First-principles data

## amorphous Zn37Ga10.4O52.6
r²SCAN+rVV10 results
remark: a learned potential made the glass
Cahill-Pohl minimum thermal conductivity at 300 K: 0.93 W/(m K)
Cahill-Pohl minimum thermal conductivity at high temperature: 1.0 W/(m K)
longitudinal speed of sound: 5.05 km/s
transverse speed of sound: 2.48 km/s

## amorphous In10Ge5S85
r²SCAN+rVV10 results
remark: a learned potential made the glass
harmonic heat capacity (500 K): 0.561 J/(g K)
harmonic heat capacity (600 K): 0.569 J/(g K)

## amorphous GeO2, interstitial Li
HSE06 hybrid DFT results
remark: this method missed its lab check; a learned potential made the glass
standard deviation over sites of the vertical level above valence band (charge 0 to +1): 0.38 eV

## amorphous Si60H27N13 at 1.966 g/cm³
r²SCAN+rVV10 results
remark: a learned potential made the glass
mean Born charge (H): -0.45 e
mean Born charge (N): -2.81 e
mean Born charge (Si): 0.80 e

## amorphous Si20.8Ca5.7Ti5.4B3.9O64.1
r²SCAN+rVV10 results
remark: a learned potential made the glass; the cells have voids
mean Born charge (B): 2.29 e
mean Born charge (Ca): 2.39 e
mean Born charge (O): -1.77 e
mean Born charge (Si): 3.34 e
mean Born charge (Ti): 3.88 e

## amorphous Si23.1Sr9.2Ca6.2O61.5
r²SCAN+rVV10 results
remark: a learned potential made the glass
electronic dielectric constant: 2.59
static dielectric constant: 7.73

## amorphous copper-lanthanum-aluminum (64 at.% Cu, 23 at.% La and 13 at.% Al)
r2SCAN meta-GGA results
remark: a learned potential made the glass
harmonic heat capacity (500 K): 0.322 J/(g K)
harmonic heat capacity (600 K): 0.324 J/(g K)

## amorphous Ge56Ga44 oxide
r2SCAN meta-GGA results
remark: a learned potential made the glass
static dielectric constant: 9.226